Calculated properties

gas-phase dissociative electron attachment e⁻ + TeCl(NEtMe) → TeCl + NEtMe⁻
functional: r²SCAN-D4//ωB97X-D3(BJ)
remark: not checked against measurements
0 K thermochemical threshold energy: 1.27 eV

gaseous TaO(OMe), name: methoxooxotantalum
functional: ωB97M-V//ωB97X-D3(BJ)
remark: not checked against measurements; spin-contaminated
vertical ionization energy: 7.48 eV
adiabatic ionisation energy: 7.35 eV
vertical electron affinity: 0.82 eV
electron affinity (adiabatic): 1.08 eV
anion VDE: 1.40 eV

a-InGaZnO (In:Ga:Zn = 1:1:2), O atom (bonded to 1 In, 1 Ga and 2 Zn at 1.87 to 2.27 Å), melt-quench model no. 1, without defects
functional: LAK on r²SCAN geometries
remark: such values missed their lab check; a learned potential made the glass
C_Q(¹⁷O): -2.30 MHz

tantalum monophosphide (TaP) (I4$_{1}$md), freestanding 1.14 nm thick membrane with (001) surface orientation, made, asymmetric slab of 8 atomic layers, Ta-terminated top surface
functional: RPBE on rescaled r²SCAN geometries
remark: functionals differ widely on its moments
electronic density of states at the Fermi energy, N(E$_{F}$): 0.521 states/(eV atom)

amorphous In-Ga-O with In:Ga = 1:5, Ga atom (bonded to 4 O; to 5 O without the defect; 2.34 Å from the defect) at an O vacancy holding two H (charge +2; as one H on metal and a hydroxyl; the missing O was bonded to 1 In and 3 Ga; nearest metals Ga at 1.9 Å, Ga at 2.2 Å, Ga at 2.3 Å, In at 2.5 Å and Ga at 3.6 Å)
functional: r2SCAN
remark: such values missed their lab check; a learned potential made the glass; the sign means little, as η is near 1
nuclear quadrupole coupling constant C_Q of ⁷¹Ga: 20.3 MHz
asymmetry η$_{Q}$ of the quadrupole coupling tensor: 0.94

bare RuAl(110), C atom (bonded to 3 H and C; one of 4 alike) of intact adsorbed SiH3(NiPr2), coverage 1.00 per nm²
functional: RPBE ΔSCF on r²SCAN+rVV10 geometries
remark: not checked against measurements; at best metastable, as a reacted form is lower; the hole is probably overscreened in this small cell
C 1s XPS chemical shift vs. C bonded to 3 H and C in SiH$_{3}$(NiPr$_{2}$) vapor with the adsorbate-free substrate's work function added: -0.71 eV

V_O in a-Ga$_{2}$O$_{3}$, average of all samples
functional: HSE06
remark: a learned potential made the glass; not checked against measurements; the RPA puts such levels lower in energy
depth of the thermodynamic transition level ε(+2/0) below the CBM, using the most stable site for each charge: 0.32 eV

electron-attachment-induced fragmentation of vapor-phase Si$_{2}$Cl$_{6}$ into Si(SiCl$_{3}$)Cl$_{2}$⁻ and neutral Cl
functional: CCSD(T)//ωB97X-D3(BJ)
remark: not checked against measurements
0 K thermochemical threshold energy: 1.47 eV

β-Si$_{3}$N$_{4}$(0001) with mixed OH/NH termination (6.0 and 6.0 groups per nm², respectively), reaction O-H* + MoCp2H2 → O-MoH(C5H5)2* + H2 (MoCp2H2 = bis(cyclopentadienyl)dihydridomolybdenum), surface cell area 1.50 nm², p = 10 Pa
functional: transition-state theory on HSE06-D3(BJ)//r²SCAN+rVV10
remark: r2SCAN+rVV10 missed its lab check on sticking probabilities; the slab has a lower form; with estimated vibrations
log10 of net reaction events per site per second at 150 °C, disregarding competing reactions: -11.0
log10 of net reaction events per site per second at 250 °C, disregarding competing reactions: -8.9
log10 of net reaction events per site per second at 350 °C, disregarding competing reactions: -7.5
log10 of net reaction events per site per second at 450 °C, disregarding competing reactions: -6.4

Cl-terminated Si$_{0.5}$Ge$_{0.5}$(100)-(2×1) (one Cl per dimer atom), one impact of a neutral 25 eV Ar atom, target at 0 K, bombarded at normal incidence, line of incidence 1.58 Å from Cl (1.9 Å above the surface) and 1.82 Å from Si (2.5 Å deep), depth zero at the highest host atom, negative on the vacuum side
functional: r²SCAN molecular dynamics
remark: one trajectory, not a mean
projectile depth at 33.3 fs: -2.00 Å
projectile depth at 41.2 fs: -1.37 Å
projectile depth at 85.5 fs: 1.81 Å
projectile depth at 190.2 fs: -0.38 Å
projectile depth at 271.2 fs: -2.58 Å
projectile depth at 352.2 fs: -5.26 Å

amorphous In-Ga-Zn oxide (In:Ga:Zn = 4:2:3), O atom (neighbours Zn at 2.16 Å (which has 5 O), In at 2.18 Å (5 O), In at 2.20 Å (5 O), In at 2.26 Å (5 O); 2.82 Å from the defect) at an O vacancy (charge +1; the missing O was bonded to 4 In; nearest metals In at 2.2 Å, In at 2.3 Å, In at 2.4 Å, In at 2.5 Å and In at 3.2 Å)
functional: HSE06 on r²SCAN geometries
remark: not checked against measurements; a learned potential made the glass; it may ionize in a larger cell; this form is never the stable one in HSE06
A$_{iso}$(¹⁷O): -91.0 MHz
principal value of A(¹⁷O) with the smallest magnitude: -84.0 MHz
principal ¹⁷O HFCC (middle in magnitude): -85.0 MHz
¹⁷O hyperfine tensor eigenvalue of greatest magnitude: -105 MHz

the gas-phase dissociation MoO2(OH)⁻ → MoO(OH) + O⁻
functional: ωB97M-V//ωB97X-D3(BJ)
remark: not checked against measurements
energy of dissociation at 0 K: 6.66 eV

bare Mo(110), bis(tert-butylimido)bis(dimethylamido)molybdenum adsorbed on a full inhibitor layer of trimethoxy(propyl)silane (bound by Si(nPr)(OMe)3 → SiC5H13O2* + CH2O* + ½ H2; 2.0 per nm²), 1.54 nm² cell
functional: transition-state theory on optB88-vdW//r²SCAN+rVV10
remark: not checked against measurements; with estimated vibrations
Arrhenius E$_{des}$ for intact molecular desorption at 250 °C: 1.04 eV
log10 of the rate coefficient for molecular desorption in s⁻¹ at 150 °C: 7.3
log10 of the rate coefficient for molecular desorption in s⁻¹ at 250 °C: 9.7
log10 of the rate coefficient for molecular desorption in s⁻¹ at 350 °C: 11.3

aqueous conversion of [Mg(C2H4NO2)(H2O)4]⁺ (octahedral, singlet, ligand bound by 1 amine N and 1 carboxyl O) to [Mg(C2H4NO2)(H2O)3]⁺ (trigonal bipyramidal, singlet, ligand bound by 1 amine N and 1 carboxyl O), balanced by liquid water; ligand, in any protonation state: glycinate
functional: ωB97M-V/SMD//B3LYP-D4 with no outer waters
remark: not checked against measurements
standard Gibbs free energy change at 25 °C: 13.9 kJ/mol

Sc$_{3}$P (Pnma), structure optimized with r2SCAN, axes chosen so that b > a > c
functional: HSE06
ρλ along the a axis at constant λ: 116 ×10⁻¹⁶ Ω m²
resistivity–mean free path product for transport along b, constant-λ approximation: 47.0 ×10⁻¹⁶ Ω m²
ρλ along the c axis at constant λ: 111 ×10⁻¹⁶ Ω m²
resistivity-mean free path product ρλ in the constant-λ approximation (from the orientationally averaged conductivity): 77.0 ×10⁻¹⁶ Ω m²

gallium mononitride (GaN), $\mathrm{Zr_{Ga}}$ defect, direction-averaged, q = +1, n$_{def}$ = 1e20 cm⁻³, carrier-phonon scattering not included
functional: r²SCAN + T-matrix and Boltzmann transport
remark: this method missed its lab check on dopants that give free carriers; the defect's scattering is probably a little low
lattice thermal conductivity κ$_{L}$ at 200 K: 221 W/m·K
lattice thermal conductivity κ$_{L}$ at 400 K: 119 W/m·K
lattice thermal conductivity κ$_{L}$ at 600 K: 82.4 W/m·K

the gas-phase dissociative ionization e⁻ + tBu-amd → CH3CNC(CH3)3⁺ + NtBu + 2 e⁻, parent molecule: the neutral radical of the N,N'-di-tert-butylacetamidinato ligand
functional: PBE0-D3(BJ)//ωB97X-D3(BJ)
remark: not checked against measurements
0 K thermochemical threshold energy: 8.47 eV

a-SiO$_{2}$-coated MoS$_{2}$ monolayer, Si atom (bonded to 4 O at 1.54 to 1.67 Å; 1.5 Å from the defect's centre; 2.0 Å into the amorphous SiO2 from the interface) at an O dangling bond (backed by one Si) (charge -1; 0.7 Å into the amorphous SiO2 from the interface) in a stack
functional: HSE06 ΔSCF on HSE06+D3(BJ) geometries
remark: atoms' shifts narrowly missed their lab check; one small model of the interface; the frozen core made Si's shifts 12% too large in test molecules
core-level shift (CLS) of Si 2p from its mean binding energy inside the pristine (defect-free) amorphous SiO$_{2}$: -2.87 eV

zeta-diniobium pentoxide, $\mathrm{Ga_{Nb}}$ defect
functional: r²SCAN with HSE06 band edges + a polaron self-interaction correction
remark: a charge may not be stable
zero-phonon line for electron capture in charge state -1: 2.92 eV
Franck–Condon relaxation energy on electron trapping by the -1 charge state: 1.42 eV
mean phonon energy E$_{ph}$ for capture of an electron by the -1 charge state: 52 meV
lower bound on the electron–phonon coupling strength (Huang–Rhys S) for electron capture at defect charge -1: 27.5
classical barrier for electron capture by multiphonon emission at a center of charge -1: 0.39 eV
full width at half maximum of the emission band at 300 K for electron capture at charge -1: 0.73 eV

α-cristobalite SiO$_{2}$(101) surface with a coverage of 4.9 F/nm², etch step (*O)2SiF2 + COF2(g) → (*O)SiF3 + *OCOF (COF2 breaking the Si-O back bond; once the site has reacted with 1 HF), lateral cell size: 1.63 nm²
functional: HSE06-D3(BJ)//r²SCAN+rVV10 with a ωB97M-V cluster correction
remark: not checked against measurements
E$_{ads}$ of the reactant (negative if bound): -0.22 eV
ΔE (separated reactants → product): -0.07 eV

a-InGaZnO (In:Ga:Zn = 2:1:2), Zn atom (bonded to 5 O at 1.97 to 2.20 Å), melt-quench model no. 1, without defects
functional: LAK on r²SCAN geometries
remark: such values missed their lab check; a learned potential made the glass; the sign means little, as η is near 1
electric quadrupole interaction constant C_Q(⁶⁷Zn): 23.4 MHz

CH3CNHC adsorbed on Ru(10-15)
functional: RPBE//rev-vdW-DF2
remark: the same calculation in rev-vdW-DF2 missed its lab check
formation energy E$_{f}$ with respect to gaseous CH$_{4}$, NH$_{3}$ and H$_{2}$: 3.57 eV

hydroxylated α-Al2O3(0001), with 15.3 bridging OH per nm², S atom (bonded to O of the surface; accepting 2 H bonds from O) of adsorbed atomic S, coverage 0.73 per nm²
functional: HSE06 ΔSCF on r²SCAN+rVV10 geometries
remark: its lab check passed, but had no case like this; less sure, as electrons probably drifted into a level that the hole pulls down
S 2p3/2 core-electron binding energy (CEBE) from the adsorbate-free substrate's vacuum level on a scale anchored to one measured line: 166.34 eV

Zr$_{3}$Al (Pm$\bar{3}$m)
functional: r²SCAN + defect scattering theory
remark: not checked against measurements
off-stoichiometry residual resistivity coefficient per at.% Zr excess, for Zr atoms occupying Al sites at low defect concentration: 12.9 μΩ-cm
off-stoichiometry residual resistivity coefficient per at.% Al excess, for Al atoms occupying Zr sites at low defect concentration: 32.2 μΩ-cm